First-principles data

gas-phase reaction Mg(OEt)2 + NH3 → Mg(NH2)(OEt) + EtOH
functional: transition-state theory on ωB97M(2)//PBE0-D3(BJ)
remark: not checked against measurements; the saddle lies below the separated products; the reactants first form a complex; the barrier from the reactants' complex may be much higher
log10 of the rate per molecule in s⁻¹ at a co-reactant partial pressure of 100 Pa and 200 °C: 2.3
log10 of the rate per molecule in s⁻¹ at a co-reactant partial pressure of 100 Pa and 300 °C: 3.4
log10 of the rate per molecule in s⁻¹ at a co-reactant partial pressure of 100 Pa and 400 °C: 4.2

gaseous SiF3I⁻, doublet, anion of: trifluoroiodosilane
functional: ωB97X-D3(BJ)
widest F–Si–I angle: 157 degrees

molecular O₂ interstitial defect in a-Ga₂O₃, void-adjacent sites (mean), Fermi energy at the CB minimum, w.r.t. O₂ gas
functional: DFT-HSE06
remark: a learned potential made the glass; not checked against measurements, and a related check on crystals missed; without dispersion
energy required to form the defect in charge state 0: 0.90 eV
energy required to form the defect in charge state -1: 0.00 eV
energy required to form the defect in charge state -2: -1.15 eV

dissociation of adsorbed MoOCl₄ into adsorbed MoOCl₃ and Cl on Cl-precovered Mo(110) (8.0 Cl atoms per nm²), cell cross-section 1.12 nm^2
functional: optB88-vdW//rev-vdW-DF2
remark: the same calculation in rev-vdW-DF2 missed its lab check on clean surfaces' barriers; the layer rearranges into a higher form than its reference, and a lower one may exist; any barrier to entering the layer is left out; only an estimate, as no saddle converged
E_a,app (from the gas-phase reactant): -1.16 eV

rutile TiO2 with 1 Al for Ti and 1 Ta for Ti in 8 formula units, lowest arrangement found, (001) film at 0% biaxial strain, space group Cm
functional: DD-PBE0 on r²SCAN+rVV10 geometries
remark: not checked against measurements
calculated electronic band gap: 3.3 eV

α-cristobalite SiO2(101) with 4.9 single silanols per nm², N atom (in a molecule with no bond to the surface; bonded to 2 C and Si; accepting an H bond from O) of intact adsorbed SiMe3(NMe2), coverage 0.61 per nm²
functional: r²SCAN on r²SCAN+rVV10 geometries
N Bader charge (ground state): -1.50 e
final-state Bader charge of N, including the core-hole charge: -1.32 e
extra electrons in the adsorbate's Bader volumes with the core hole relative to the ground state (overestimate of charge transfer): 0.11

ruthenium (0001) bearing a complete H adlayer in the fcc positions, O atom (in HO4Ru; bonded to H and Ru) of reacted RuO4 (turned into HO4Ru (with H from the slab, on Ru)), areal coverage of 0.99 per square nanometer
functional: r²SCAN on r²SCAN+rVV10 geometries
remark: other products may be lower
O Bader charge (ground state): -0.97 e
final-state Bader charge of O, including the core-hole charge: -0.71 e
extra electrons in the adsorbate's Bader volumes with the core hole relative to the ground state (overestimate of charge transfer): 0.72

Si2 W1 (No. 139), (001) slab, outer planes as cut: W/Si/Si/W at depths of 0.0/1.3/2.6/3.9 Å, axes: 3.2 × 3.2 × 7.9 Å
functional: r²SCAN+rVV10//rev-vdW-DF2
remark: not checked against measurements
surface energy γ (at mid-range chemical potentials): 5.1 J/m²